First-principles data

Task: estimate the PBEsol result for NbSiC2 (P3m1) ((0001) biaxial strain, ε = +1%).
Answer: V/N 12.3 Å3/atom

Task: estimate the revPBE+D3 result for BiSbSe2Te (R3m).
Answer: me* 0.13 m_0